{"compound": "Si(001)/Si₄O₅N₂ interface", "system": "Si dangling bond (backed by three Si, a model of the Pb1 centre) near the interface, 1.0 Å into the Si from interface 2, total charge 0, reaction: among the atoms of Si-F + H2O, a step that breaks Si-F and Si-O and forms Si-O and Si-F", "method": "HISS + transition-state theory with a kT/h prefactor", "remark": "one path at one site in one model; a more direct path may be much lower; not checked against measurements", "log10 of the forward rate per second (at 125 °C)": -19.4, "log10 of the forward rate per second (at 400 °C)": -5.9, "log10 of the reverse rate per second (at 125 °C)": -7.2, "log10 of the reverse rate per second (at 400 °C)": 1.2}